{"compound": "intermetallic BaCd11", "space_group": "I41/amd", "system": "cell and coordinates from the r²SCAN meta-GGA", "method": "r²SCAN+SOC", "ballistic conductance per unit area across the (001) plane [×10¹⁵ S/m²]": 0.215, "ballistic conductance per unit area across the (100) plane [×10¹⁵ S/m²]": 0.257, "ballistic conductance per unit area across the (110) plane [×10¹⁵ S/m²]": 0.251, "ballistic conductance per unit area across the (101) plane [×10¹⁵ S/m²]": 0.236, "ballistic conductance per unit area across the (111) plane [×10¹⁵ S/m²]": 0.246}
{"compound": "intermetallic PdIn", "space_group": "Pm-3m", "system": "cell and coordinates from the r²SCAN meta-GGA", "method": "HSE06", "ballistic conductance per unit area across the (001) plane [×10¹⁵ S/m²]": 0.826, "ballistic conductance per unit area across the (110) plane [×10¹⁵ S/m²]": 0.811, "ballistic conductance per unit area across the (111) plane [×10¹⁵ S/m²]": 0.844}
{"compound": "bcc calcium", "system": "cell and coordinates from the r²SCAN meta-GGA", "method": "HSE06", "remark": "the lattice has imaginary phonons at 295 K in one or more functionals", "ballistic conductance per unit area across the (001) plane [×10¹⁵ S/m²]": 0.730, "ballistic conductance per unit area across the (110) plane [×10¹⁵ S/m²]": 0.721, "ballistic conductance per unit area across the (111) plane [×10¹⁵ S/m²]": 0.704}
{"compound": "HfNiSi", "space_group": "Pnma", "system": "r2SCAN structure, axes b < a < c", "method": "r²SCAN+SOC", "ballistic conductance per unit area across the (111) plane [×10¹⁵ S/m²]": 0.0681}
{"compound": "intermetallic LuNiSn", "space_group": "Pnma", "system": "r2SCAN-relaxed structure, b < a < c", "method": "r2SCAN", "ballistic conductance per unit area across the (001) plane [×10¹⁵ S/m²]": 0.345, "ballistic conductance per unit area across the (100) plane [×10¹⁵ S/m²]": 0.410, "ballistic conductance per unit area across the (010) plane [×10¹⁵ S/m²]": 0.545, "ballistic conductance per unit area across the (110) plane [×10¹⁵ S/m²]": 0.505, "ballistic conductance per unit area across the (101) plane [×10¹⁵ S/m²]": 0.387, "ballistic conductance per unit area across the (011) plane [×10¹⁵ S/m²]": 0.510}
{"compound": "YNiAl3", "space_group": "Pnma", "system": "r2SCAN structure, axes b < a < c", "method": "r2SCAN", "ballistic conductance per unit area across the (111) plane [×10¹⁵ S/m²]": 0.524}
{"compound": "L21 Ni2TaGa", "system": "cell and coordinates from the r²SCAN meta-GGA", "method": "r²SCAN+SOC", "remark": "the lattice has imaginary phonons at 295 K in one or more functionals", "ballistic conductance per unit area across the (001) plane [×10¹⁵ S/m²]": 0.586, "ballistic conductance per unit area across the (110) plane [×10¹⁵ S/m²]": 0.609, "ballistic conductance per unit area across the (111) plane [×10¹⁵ S/m²]": 0.636}
{"compound": "L12 PtCu3", "method": "LAK", "remark": "not checked against measurements", "ballistic conductance per unit area across the (001) plane [×10¹⁵ S/m²]": 0.804, "ballistic conductance per unit area across the (110) plane [×10¹⁵ S/m²]": 0.875, "ballistic conductance per unit area across the (111) plane [×10¹⁵ S/m²]": 0.881, "⟨G/A⟩ in the ballistic limit, averaged over all plane normals [×10¹⁵ S/m²]": 0.853}
{"compound": "YCuAs2 (yttrium copper arsenide)", "space_group": "P4/nmm", "system": "cell and coordinates from the r²SCAN meta-GGA", "method": "r²SCAN+SOC", "ballistic conductance per unit area across the (001) plane [×10¹⁵ S/m²]": 0.0752, "ballistic conductance per unit area across the (100) plane [×10¹⁵ S/m²]": 0.493, "ballistic conductance per unit area across the (110) plane [×10¹⁵ S/m²]": 0.422, "ballistic conductance per unit area across the (101) plane [×10¹⁵ S/m²]": 0.460, "ballistic conductance per unit area across the (111) plane [×10¹⁵ S/m²]": 0.407}
{"compound": "C11b molybdenum digermanide", "system": "cell and coordinates from the r²SCAN meta-GGA", "method": "r²SCAN+SOC", "ballistic conductance per unit area across the (001) plane [×10¹⁵ S/m²]": 0.136, "ballistic conductance per unit area across the (100) plane [×10¹⁵ S/m²]": 0.111, "ballistic conductance per unit area across the (110) plane [×10¹⁵ S/m²]": 0.113, "ballistic conductance per unit area across the (101) plane [×10¹⁵ S/m²]": 0.129, "ballistic conductance per unit area across the (111) plane [×10¹⁵ S/m²]": 0.123}
{"compound": "ScPdGe (scandium palladium germanide)", "space_group": "P-62m", "system": "cell and coordinates from the r²SCAN meta-GGA", "method": "HSE06", "ballistic conductance per unit area across the (0001) plane [×10¹⁵ S/m²]": 0.599, "ballistic conductance per unit area across the (10-10) plane [×10¹⁵ S/m²]": 0.427, "ballistic conductance per unit area across the (11-20) plane [×10¹⁵ S/m²]": 0.428, "ballistic conductance per unit area across the (10-11) plane [×10¹⁵ S/m²]": 0.594}
{"compound": "ScRuGe (scandium ruthenium germanide)", "space_group": "P-62m", "system": "cell and coordinates from the r²SCAN meta-GGA", "method": "PBEsol", "ballistic conductance per unit area across the (0001) plane [×10¹⁵ S/m²]": 0.554, "ballistic conductance per unit area across the (10-10) plane [×10¹⁵ S/m²]": 0.0576, "ballistic conductance per unit area across the (11-20) plane [×10¹⁵ S/m²]": 0.0585, "ballistic conductance per unit area across the (10-11) plane [×10¹⁵ S/m²]": 0.481}
{"compound": "V-phase Sc2AlSi2", "system": "cell and coordinates from the r²SCAN meta-GGA", "method": "PBEsol", "ballistic conductance per unit area across the (001) plane [×10¹⁵ S/m²]": 0.365, "ballistic conductance per unit area across the (100) plane [×10¹⁵ S/m²]": 0.338, "ballistic conductance per unit area across the (110) plane [×10¹⁵ S/m²]": 0.317, "ballistic conductance per unit area across the (101) plane [×10¹⁵ S/m²]": 0.348, "ballistic conductance per unit area across the (111) plane [×10¹⁵ S/m²]": 0.344}
{"compound": "WCoP (tungsten cobalt phosphide)", "space_group": "Pnma", "system": "r2SCAN-relaxed structure, b < a < c", "method": "PBEsol", "ballistic conductance per unit area across the (111) plane [×10¹⁵ S/m²]": 0.389}
{"compound": "Mo3B2", "space_group": "P4/mbm", "system": "r2SCAN structure", "method": "PBEsol", "ballistic conductance per unit area across the (001) plane [×10¹⁵ S/m²]": 0.769, "ballistic conductance per unit area across the (100) plane [×10¹⁵ S/m²]": 0.904, "ballistic conductance per unit area across the (110) plane [×10¹⁵ S/m²]": 0.877, "ballistic conductance per unit area across the (101) plane [×10¹⁵ S/m²]": 0.771, "ballistic conductance per unit area across the (111) plane [×10¹⁵ S/m²]": 0.786}
{"compound": "intermetallic CaPtIn", "space_group": "Pnma", "system": "r2SCAN-relaxed structure, b < a < c", "method": "r²SCAN+SOC", "ballistic conductance per unit area across the (111) plane [×10¹⁵ S/m²]": 0.471}
{"compound": "LuAlSi (lutetium aluminum silicide)", "space_group": "Cmcm", "system": "at the r2SCAN equilibrium geometry, lattice constants ordered a < c < b", "method": "PBEsol", "ballistic conductance per unit area across the (111) plane [×10¹⁵ S/m²]": 0.458}
{"compound": "BaIr2P2 (barium iridium phosphide)", "space_group": "I4/mmm", "system": "cell and coordinates from the r²SCAN meta-GGA", "method": "r2SCAN", "ballistic conductance per unit area across the (001) plane [×10¹⁵ S/m²]": 0.468, "ballistic conductance per unit area across the (100) plane [×10¹⁵ S/m²]": 0.504, "ballistic conductance per unit area across the (110) plane [×10¹⁵ S/m²]": 0.500, "ballistic conductance per unit area across the (101) plane [×10¹⁵ S/m²]": 0.506, "ballistic conductance per unit area across the (111) plane [×10¹⁵ S/m²]": 0.503}
{"compound": "β-LuAlB4", "system": "geometry optimized at the r²SCAN level, axis convention c < a < b", "method": "LAK", "ballistic conductance per unit area across the (111) plane [×10¹⁵ S/m²]": 0.445}
{"compound": "TlCu4Se3 (thallium copper selenide)", "space_group": "P4/mmm", "system": "cell and coordinates from the r²SCAN meta-GGA", "method": "HSE06", "ballistic conductance per unit area across the (001) plane [×10¹⁵ S/m²]": 0.0929, "ballistic conductance per unit area across the (100) plane [×10¹⁵ S/m²]": 0.276, "ballistic conductance per unit area across the (110) plane [×10¹⁵ S/m²]": 0.262, "ballistic conductance per unit area across the (101) plane [×10¹⁵ S/m²]": 0.261, "ballistic conductance per unit area across the (111) plane [×10¹⁵ S/m²]": 0.255}
{"compound": "NiSbSe", "space_group": "P213", "system": "cell and coordinates from the r²SCAN meta-GGA", "method": "r2SCAN", "ballistic conductance per unit area across the (001) plane [×10¹⁵ S/m²]": 0.349, "ballistic conductance per unit area across the (110) plane [×10¹⁵ S/m²]": 0.318, "ballistic conductance per unit area across the (111) plane [×10¹⁵ S/m²]": 0.324}
{"compound": "α-molybdenum disilicide", "method": "RPBE", "remark": "not checked against measurements", "ballistic conductance per unit area across the (001) plane [×10¹⁵ S/m²]": 0.132, "ballistic conductance per unit area across the (100) plane [×10¹⁵ S/m²]": 0.113, "ballistic conductance per unit area across the (110) plane [×10¹⁵ S/m²]": 0.118, "ballistic conductance per unit area across the (101) plane [×10¹⁵ S/m²]": 0.134, "ballistic conductance per unit area across the (111) plane [×10¹⁵ S/m²]": 0.128, "⟨G/A⟩ in the ballistic limit, averaged over all plane normals [×10¹⁵ S/m²]": 0.136}
{"compound": "LiIrB", "space_group": "Fddd", "system": "r2SCAN structure, axes a < b < c", "method": "LAK", "ballistic conductance per unit area across the (111) plane [×10¹⁵ S/m²]": 0.139}
{"compound": "RhSi", "space_group": "Pnma", "method": "LAK", "remark": "not checked against measurements", "ballistic conductance per unit area across the (111) plane [×10¹⁵ S/m²]": 0.311, "⟨G/A⟩ in the ballistic limit, averaged over all plane normals [×10¹⁵ S/m²]": 0.254}